When InAl3N2As2 (space group P3m1, #156) is calculated with DFT-r2SCAN, the energy of formation is -0.50 eV/atom. When MgCd5Te6 (space group Pm, #6) is calculated with DFT-PBEsol, the computed band gap is 0.90 eV.